{"compound": "MoIn₆O₁₂", "space_group": "No. 148", "system": "temperature: 300", "method": "DFT-r2SCAN", "r2SCAN BTE 4ph share of heat-carrying phonon scattering at T = 300 K [%]": 11}
{"compound": "Al₆Cd₄O₁₂S", "space_group": "No. 217", "system": "temperature: 300", "method": "DFT-r2SCAN", "r2SCAN BTE 4ph share of heat-carrying phonon scattering at T = 300 K [%]": 8}
{"compound": "Zr₂MgI₄Cl₂", "space_group": "No. 164", "system": "temperature: 300", "method": "r²SCAN+rVV10", "r2SCAN BTE 4ph share of heat-carrying phonon scattering at T = 300 K [%]": 6, "cutoff MFP giving half of the total lattice thermal conductivity at 300 K by the BTE with the r2SCAN meta-GGA [nm]": 51.7}
{"compound": "Lu₂O₃", "space_group": "No. 167", "system": "temperature: 300", "method": "DFT-r2SCAN", "r2SCAN BTE 4ph share of heat-carrying phonon scattering at T = 300 K [%]": 4, "cutoff MFP giving half of the total lattice thermal conductivity at 300 K by the BTE with the r2SCAN meta-GGA [nm]": 139.4}
{"compound": "B-Nb₂O₅", "system": "temperature: 300", "method": "DFT-r2SCAN", "r2SCAN BTE 4ph share of heat-carrying phonon scattering at T = 300 K [%]": 5, "cutoff MFP giving half of the total lattice thermal conductivity at 300 K by the BTE with the r2SCAN meta-GGA [nm]": 28.6}
{"compound": "TaRh₂RbO₆", "space_group": "No. 148", "system": "temperature: 300", "method": "DFT-r2SCAN", "r2SCAN BTE 4ph share of heat-carrying phonon scattering at T = 300 K [%]": 9, "cutoff MFP giving half of the total lattice thermal conductivity at 300 K by the BTE with the r2SCAN meta-GGA [nm]": 4.5}
{"compound": "LaPaN2Se", "space_group": "Amm2", "system": "temperature: 300", "method": "DFT-r2SCAN", "r2SCAN BTE 4ph share of heat-carrying phonon scattering at T = 300 K [%]": 6, "cutoff MFP giving half of the total lattice thermal conductivity at 300 K by the BTE with the r2SCAN meta-GGA [nm]": 33.6}
{"compound": "Rh₂S₃", "space_group": "No. 167", "system": "temperature: 300", "method": "DFT-r2SCAN", "r2SCAN BTE 4ph share of heat-carrying phonon scattering at T = 300 K [%]": 2, "cutoff MFP giving half of the total lattice thermal conductivity at 300 K by the BTE with the r2SCAN meta-GGA [nm]": 120.0}
{"compound": "trigonal NbLiO₃", "system": "temperature: 300, grain: 20", "method": "DFT-r2SCAN", "r2SCAN BTE 4ph share of heat-carrying phonon scattering at T = 300 K [%]": 7, "cutoff MFP giving half of the total lattice thermal conductivity at 300 K by the BTE with the r2SCAN meta-GGA [nm]": 13.3}
{"compound": "PdCdF₄", "space_group": "No. 140", "system": "temperature: 300", "method": "DFT-r2SCAN", "r2SCAN BTE 4ph share of heat-carrying phonon scattering at T = 300 K [%]": 8, "cutoff MFP giving half of the total lattice thermal conductivity at 300 K by the BTE with the r2SCAN meta-GGA [nm]": 25.4}
{"compound": "CuLa₂CsSe₄", "space_group": "No. 63", "method": "r²SCAN+rVV10", "r2SCAN BTE 4ph share of heat-carrying phonon scattering at T = 300 K [%]": 11, "max. principal κL (300 K, BTE, r2SCAN) [W/(m·K)]": 2.58}
{"compound": "CuGaGe2P4", "space_group": "I-4", "system": "temperature: 300", "method": "DFT-r2SCAN", "r2SCAN BTE 4ph share of heat-carrying phonon scattering at T = 300 K [%]": 10, "cutoff MFP giving half of the total lattice thermal conductivity at 300 K by the BTE with the r2SCAN meta-GGA [nm]": 393.5}
{"compound": "AuBiAs6P8", "space_group": "Pnma", "system": "temperature: 300", "method": "DFT-r2SCAN", "r2SCAN BTE 4ph share of heat-carrying phonon scattering at T = 300 K [%]": 14, "cutoff MFP giving half of the total lattice thermal conductivity at 300 K by the BTE with the r2SCAN meta-GGA [nm]": 5.9}
{"compound": "PtBe₂Se₃", "space_group": "No. 115", "system": "temperature: 300", "method": "DFT-r2SCAN", "r2SCAN BTE 4ph share of heat-carrying phonon scattering at T = 300 K [%]": 6, "cutoff MFP giving half of the total lattice thermal conductivity at 300 K by the BTE with the r2SCAN meta-GGA [nm]": 114.9}
{"compound": "Si₃P₂", "space_group": "No. 12", "system": "temperature: 300", "method": "DFT-r2SCAN", "r2SCAN BTE 4ph share of heat-carrying phonon scattering at T = 300 K [%]": 8, "cutoff MFP giving half of the total lattice thermal conductivity at 300 K by the BTE with the r2SCAN meta-GGA [nm]": 159.2}
{"compound": "In₂Se₃", "space_group": "No. 12", "system": "temperature: 300", "method": "DFT-r2SCAN", "r2SCAN BTE 4ph share of heat-carrying phonon scattering at T = 300 K [%]": 16, "cutoff MFP giving half of the total lattice thermal conductivity at 300 K by the BTE with the r2SCAN meta-GGA [nm]": 6.2}
{"compound": "Cd4B6O13", "space_group": "I-43m", "system": "temperature: 300", "method": "DFT-r2SCAN", "r2SCAN BTE 4ph share of heat-carrying phonon scattering at T = 300 K [%]": 7}
{"compound": "NaCs₂PO₄", "space_group": "No. 11", "system": "temperature: 300", "method": "DFT-r2SCAN", "r2SCAN BTE 4ph share of heat-carrying phonon scattering at T = 300 K [%]": 18, "cutoff MFP giving half of the total lattice thermal conductivity at 300 K by the BTE with the r2SCAN meta-GGA [nm]": 14.1}
{"compound": "GaZn₂CuS₄", "space_group": "No. 31", "system": "temperature: 300", "method": "DFT-r2SCAN", "r2SCAN BTE 4ph share of heat-carrying phonon scattering at T = 300 K [%]": 15, "cutoff MFP giving half of the total lattice thermal conductivity at 300 K by the BTE with the r2SCAN meta-GGA [nm]": 330.7}
{"compound": "Ca₃IrC₃N₃", "space_group": "No. 176", "system": "temperature: 300", "method": "DFT-r2SCAN", "r2SCAN BTE 4ph share of heat-carrying phonon scattering at T = 300 K [%]": 17, "cutoff MFP giving half of the total lattice thermal conductivity at 300 K by the BTE with the r2SCAN meta-GGA [nm]": 21.4}
{"compound": "β-GaAgO₂", "system": "temperature: 300", "method": "DFT-r2SCAN", "r2SCAN BTE 4ph share of heat-carrying phonon scattering at T = 300 K [%]": 32, "cutoff MFP giving half of the total lattice thermal conductivity at 300 K by the BTE with the r2SCAN meta-GGA [nm]": 2.1}
{"compound": "monoclinic NiP2", "space_group": "C2/c", "system": "temperature: 300", "method": "DFT-r2SCAN", "r2SCAN BTE 4ph share of heat-carrying phonon scattering at T = 300 K [%]": 9, "cutoff MFP giving half of the total lattice thermal conductivity at 300 K by the BTE with the r2SCAN meta-GGA [nm]": 119.5}
{"compound": "UAl₂O₆", "space_group": "No. 12", "system": "temperature: 300", "method": "DFT-r2SCAN", "r2SCAN BTE 4ph share of heat-carrying phonon scattering at T = 300 K [%]": 3, "cutoff MFP giving half of the total lattice thermal conductivity at 300 K by the BTE with the r2SCAN meta-GGA [nm]": 52.5}
{"compound": "PdRaF₆", "space_group": "No. 148", "system": "temperature: 300", "method": "DFT-r2SCAN", "r2SCAN BTE 4ph share of heat-carrying phonon scattering at T = 300 K [%]": 15, "cutoff MFP giving half of the total lattice thermal conductivity at 300 K by the BTE with the r2SCAN meta-GGA [nm]": 14.9}
{"compound": "Li₃KCs₂Sb₂", "space_group": "No. 160", "system": "temperature: 300", "method": "DFT-r2SCAN", "r2SCAN BTE 4ph share of heat-carrying phonon scattering at T = 300 K [%]": 19, "cutoff MFP giving half of the total lattice thermal conductivity at 300 K by the BTE with the r2SCAN meta-GGA [nm]": 1.9}
{"compound": "half-Heusler BiMgLi", "space_group": "No. 216", "system": "temperature: 300", "method": "DFT-r2SCAN", "r2SCAN BTE 4ph share of heat-carrying phonon scattering at T = 300 K [%]": 11, "cutoff MFP giving half of the total lattice thermal conductivity at 300 K by the BTE with the r2SCAN meta-GGA [nm]": 163.0}
{"compound": "UCd₃O₆", "space_group": "No. 14", "system": "temperature: 300", "method": "DFT-r2SCAN", "r2SCAN BTE 4ph share of heat-carrying phonon scattering at T = 300 K [%]": 29, "cutoff MFP giving half of the total lattice thermal conductivity at 300 K by the BTE with the r2SCAN meta-GGA [nm]": 2.0}
{"compound": "Rh2O3", "space_group": "R-3c", "system": "temperature: 300", "method": "DFT-r2SCAN", "r2SCAN BTE 4ph share of heat-carrying phonon scattering at T = 300 K [%]": 2, "cutoff MFP giving half of the total lattice thermal conductivity at 300 K by the BTE with the r2SCAN meta-GGA [nm]": 168.5}
{"compound": "alpha-CrCdO₄", "system": "temperature: 300", "method": "DFT-r2SCAN", "r2SCAN BTE 4ph share of heat-carrying phonon scattering at T = 300 K [%]": 18, "cutoff MFP giving half of the total lattice thermal conductivity at 300 K by the BTE with the r2SCAN meta-GGA [nm]": 29.2}
{"compound": "MoSrO₄", "space_group": "No. 141", "system": "temperature: 300", "method": "DFT-r2SCAN", "r2SCAN BTE 4ph share of heat-carrying phonon scattering at T = 300 K [%]": 16, "cutoff MFP giving half of the total lattice thermal conductivity at 300 K by the BTE with the r2SCAN meta-GGA [nm]": 16.8}
{"compound": "AuNaO₂", "space_group": "No. 12", "system": "temperature: 300", "method": "DFT-r2SCAN", "r2SCAN BTE 4ph share of heat-carrying phonon scattering at T = 300 K [%]": 12, "cutoff MFP giving half of the total lattice thermal conductivity at 300 K by the BTE with the r2SCAN meta-GGA [nm]": 42.4}